r²SCAN gives tetragonal CaPt4P2 in P42/mnm a plasma energy ħω_p of 3.60 eV, an rms electron group velocity at EF of 4.77 ×10⁵ m/s, a ρλ of 19.9 ×10⁻¹⁶ Ω m², a smallest intraband plasma frequency of 3.53 eV, a ħω_p (max) of 3.72 eV and a resistivity–mean free path product along the best axis of 17.5 ×10⁻¹⁶ Ω m².

r²SCAN gives tetragonal Zr3Co2Ru in P4/mmm an elastic modulus c11 of 276 GPa, an elastic modulus c12 of 92.9 GPa, an elastic modulus c13 of 90.9 GPa, an elastic modulus c33 of 264 GPa, an elastic modulus c44 of 65.2 GPa and an elastic modulus c66 of 62.2 GPa.

r²SCAN gives monoclinic Sc4Ti2C3S3 in C2/c an enthalpy of formation of -1.48 eV/atom.

r²SCAN gives monoclinic Sr3Pt2Ge4 in C2/m a modulus of rigidity (G) of 34.2 GPa, an elastic modulus of 87.6 GPa, a Poisson coefficient of 0.28, a density of 7.08 g/cm^3, a bulk modulus of 63.0 GPa and a universal anisotropy index A^U of 0.51.

r²SCAN+rVV10 predicts that tetragonal Li2BaTiSe4 in I-42m has an energy spacing of the two uppermost valence bands of 0.40 eV.

r²SCAN gives monoclinic Ba2Mn2S5 in C2/m an average volume per atom of 24.4 Å³/atom.

r²SCAN gives hexagonal Y3RhAu2Zn3 in P-62m an Y 4d contribution to N(EF) in states per eV per Y atom of 1.20, a Rh 4d contribution to N(EF) in states per eV per Rh atom of 0.53, an Au 5d contribution to N(EF) in states per eV per Au atom of 0.069 and a Zn 3d contribution to N(EF) in states per eV per Zn atom of 0.010.

r²SCAN+rVV10 gives C10H13Cl2NO4 in P-1 an effective mass of electrons of 14.00 m0.

r²SCAN+U+rVV10 predicts that monoclinic KTlCoCl4 in P21/m has a per-atom electron population of the occupied K(3p) states of 6.0, an occupied K 3p band center relative to the valence band maximum of -12.00 eV, a per-atom electron population of the occupied Tl(6s) states of 1.9, an occupied Tl 6s band center relative to the valence band maximum of -3.02 eV, a per-atom electron population of the occupied Tl(6p) states of 0.8 and a per-atom electron population of the occupied Co(3d) states of 7.2.

r²SCAN predicts that tetragonal SrCuAgSi2 in I-4m2 has an absorptive part ε2 of the interband dielectric function averaged from 800 to 2500 nm of 14.

r²SCAN+rVV10 gives triclinic C8H10Br3NO8Pb in P-1 an enthalpy of formation of -0.66 eV/atom.

r²SCAN predicts that orthorhombic LaGa2Al4 in Cmmm has a L* of 88, a redness (a*) of -2, a b* of 3 and a CIE 1976 a,b chroma of 4.

r²SCAN gives tetragonal Pd6AuAl in P4/mmm a L* of 83, a redness (a*) of 1, a b* of 4 and a CIE 1976 a,b chroma of 4.

r²SCAN predicts that monoclinic LiLaO2 in P21/c has an electron density-of-states effective mass of 2.5 m0, an effective density of states in the conduction band at 300 K of 9.9e+19 cm^-3, a ΔE to next CB of 0.13 eV, a mh* of 2.3 m0, a mdh* of 3.6 m0 and an effective valence band density of states (300 K) of 1.7e+20 cm^-3.

r²SCAN gives Sr2MgSnO5 in Cmc21 a calculated Eg^dir (with SOC) of 2.95 eV.

r²SCAN predicts that trigonal HfTiInN in P-3m1 has a worst-axis resistivity scaling figure of merit ρ0 × λ of 42.1 ×10⁻¹⁶ Ω m².